formula & symmetry & functional & remark & result \\
\hline
marcasite-type OsSb$_2$ (010) covered by orthorhombic BaPdS$_2$ (010) & - & r²SCAN+rVV10 with HSE06 band edges & - & VBO (BaPdS$_2$ relative to OsSb$_2$) -0.125 eV; CBO (BaPdS$_2$ relative to OsSb$_2$) 0.192 eV \\
copper beryllium gallium sulfide CuBe$_2$GaS$_4$ & I$\bar{4}$ & r2SCAN meta-GGA & - & magnetic moment 0.00 μB/atom \\
orthorhombic LaRh (010) covered by D0a Cu$_3$Al (001) & - & r²SCAN+rVV10 & - & work of separation W$_{sep}$ 2.33 J m⁻²; shortest interatomic distance across the interface 2.57 Å; Φ(Cu$_3$Al) − Φ(LaRh) 1.68 eV \\
Fm-3m Na2Te(110) on P31c Ge3N4(10-10) & - & r²SCAN+rVV10 with HSE06 band edges & - & VBO (Na$_2$Te relative to Ge$_3$N$_4$) 0.507 eV; CBO (Na$_2$Te relative to Ge$_3$N$_4$) -0.597 eV \\
GaN with a Zr$_{0.7}$Si$_{0.3}$O$_2$ overlayer & - & r2SCAN meta-GGA & a learned potential made the glass & mass density of the insulator 4.33 g cm⁻³; high-frequency dielectric constant of the insulator 3.73 \\
Fm-3m Ag(111) on Pm-3m TlCl(110) & - & r²SCAN+rVV10 & this method failed a lab check: work of separation & work of separation W$_{sep}$ 0.733 J m⁻² \\
orthorhombic GeSe (100) covered by hexagonal VB$_2$ (10$\bar{1}$1) & - & r²SCAN+rVV10 & this method failed a lab check: work of separation & work of separation W$_{sep}$ 0.901 J m⁻² \\
cubic BaF$_2$ (110) covered by trigonal SrSb$_2$O$_6$ (10$\bar{1}$1) & - & r²SCAN+rVV10 & - & work of separation W$_{sep}$ 0.615 J m⁻²; shortest interatomic distance across the interface 2.00 Å; interface dipole potential step ΔV 1.95 eV \\